{"formula": "RhNaS2", "sg": "No. 164", "xc": "DFT-PBEsol", "Debye temperature ΘD from the average sound velocity [K]": 367.4}
{"formula": "CBr4", "sg": "C2/c", "case": "at 8 GPa", "xc": "HSE06+D3", "lattice parameter along the a axis [Å]": 10.28, "unit-cell parameter b [Å]": 4.891, "cell parameter along the c axis [Å]": 9.639, "crystallographic density Dx [g/cm^3]": 5.130, "⟨dNN⟩ [Å]": 1.911, "d_avg (Br site to first-shell neighbours) [Å]": 1.912}
{"formula": "InAl4As4Sb", "sg": "I-4m2", "case": "on the lattice of GaAl4As4Sb", "xc": "DFT-PBEsol", "K0 [GPa]": 77}
{"formula": "SnCu8", "sg": "No. 139", "xc": "PET-OMat-S (machine-learned potential)", "C44 [GPa]": 60.93, "ν_VRH": 0.359, "isotropic aggregate VP [km s⁻¹]": 4.465, "transverse elastic wave velocity in the polycrystal [km s⁻¹]": 2.091, "Debye temperature ΘD from the average sound velocity [K]": 298.2}
{"formula": "TaCs3O4", "sg": "No. 121", "xc": "DFT-PBEsol", "wavenumber of the lowest-lying optical phonon at the Brillouin zone centre (negative if imaginary) [cm⁻¹]": 35.98}
{"formula": "Ti6GeSb", "sg": "No. 200", "xc": "DFT-r2SCAN", "N(E) within ~0.2 eV of EF [states/eV per atom]": 1.480}
{"formula": "YPt2B2C", "sg": "I4/mmm", "case": "-1% uniaxial strain along [001]", "xc": "DFT-r2SCAN", "cell volume per atom [Å³/atom]": 12.8}
{"formula": "CoFeReGe", "sg": "No. 216", "xc": "r2SCAN+rVV10", "N(E) within ~0.2 eV of EF [states/eV per atom]": 0.402, "⟨vF⟩ [10⁵ m/s]": 3.363, "near-EF spin polarization [%]": 83.21, "largest atomic spin magnetic moment [μB]": 1.784}
{"formula": "Rb2TeCl4I2", "sg": "No. 87", "xc": "DFT-r2SCAN", "electron band mass [m₀]": 0.66}
{"formula": "C20H28F2O4", "sg": "P21/c", "xc": "r2SCAN+D3(BJ)", "wavenumber of the lowest-lying optical phonon at the Brillouin zone centre (negative if imaginary) [cm⁻¹]": 31.80, "average ε∞": 2.476, "orientationally averaged refractive index in the long-wavelength limit": 1.573}
{"formula": "TiKSe2", "sg": "No. 15", "xc": "DFT-PBEsol", "magnetization M [μ_B/atom]": 0.25}
{"formula": "Hf5CN4", "sg": "No. 166", "xc": "MACE-MPA-0 (machine-learned potential)", "G_VRH [GPa]": 150.4, "E_Hill [GPa]": 381.3, "C11 [GPa]": 474.5, "C12 [GPa]": 173.4, "C13 [GPa]": 182.3, "C33 [GPa]": 438.6}
{"formula": "In2Au2CaSr", "sg": "No. 164", "xc": "OFR2", "N(E) within ~0.2 eV of EF [states/eV per atom]": 0.536}
{"formula": "BeSiAs2", "sg": "No. 38", "xc": "MS1", "cell volume per atom [Å³/atom]": 19.1}
{"formula": "TiMnCl6", "sg": "No. 148", "xc": "PBE0", "magnetization M [μ_B/atom]": 0.62}
{"formula": "C4Cl6", "sg": "No. 12", "xc": "rVV10", "harmonic mean of the directional hole effective masses [m₀]": 1.894}
{"formula": "Sc4Ga2N3P3", "sg": "No. 156", "xc": "GAM", "cell volume per atom [Å³/atom]": 18.5}
{"formula": "CdCo", "sg": "No. 191", "case": "moments aligned in the same direction", "xc": "PBEsol+SOC", "magnetization M [μ_B/atom]": 0.64}
{"formula": "Pt3Cr", "sg": "No. 59", "xc": "PET-OMat-S (machine-learned potential)", "remark": "not the ground state", "formation energy per atom [eV per atom]": -0.18}
{"formula": "Al9NiRu2Ta4", "sg": "No. 99", "case": "biaxially strained by -4.5% in the (001) plane", "xc": "DFT-HSE06", "N(E) within ~0.4 eV of EF [states/eV per atom]": 0.456, "E_strained − E_unstrained [meV per atom]": 37.64, "mean in-plane normal stress in the tension-positive convention [GPa]": -9.636}
{"formula": "SnCrRbSe4", "sg": "No. 1", "xc": "MGGAC", "magnetization M [μ_B/atom]": 0.43}
{"formula": "CdHg4Se5", "sg": "I-4", "xc": "DFT-PBEsol", "cell volume per atom [Å³/atom]": 28.9}
{"formula": "Y2CN2O2", "sg": "No. 194", "xc": "MACE-MPA-0 (machine-learned potential)", "formation energy per atom [eV per atom]": -2.29}
{"formula": "PbCuY", "sg": "No. 194", "xc": "DFT-r2SCAN", "wavenumber of the lowest-lying optical phonon at the Brillouin zone centre (negative if imaginary) [cm⁻¹]": -90.49}
{"formula": "D022 Al3Nb", "xc": "PET-OMAD-S (machine-learned potential)", "cell volume per atom [Å³/atom]": 15.7}
{"formula": "ZnSb2O6", "sg": "No. 12", "case": "at 10 GPa", "xc": "DFT-r2SCAN", "electron band mass [m₀]": 0.26}
{"formula": "ilmenite-type ZnSiO3", "sg": "No. 148", "case": "+3.6% strain applied along the [0001] axis", "xc": "DFT-HSE06", "remark": "doubtful", "harmonic mean of the directional hole effective masses [m₀]": 1.640}
{"formula": "ZnSr2PAs", "sg": "No. 36", "xc": "SevenNet-0 (machine-learned potential)", "formation energy per atom [eV per atom]": -0.96}
{"formula": "Mo2MnMgO8", "sg": "No. 3", "xc": "PBEsol+U", "magnetization M [μ_B/atom]": 0.42}
{"formula": "Re6V5Si", "sg": "No. 65", "xc": "PBEsol+DMFT", "computed bandgap [eV]": 0.00}
{"formula": "KBiSTe", "sg": "R3m", "xc": "SevenNet-0 (machine-learned potential)", "K0 [GPa]": 27}
{"formula": "AlAgCoTa", "sg": "No. 216", "case": "in the unit cell of TaRuAgAl", "xc": "DFT-r2SCAN", "computed bandgap [eV]": 0.00}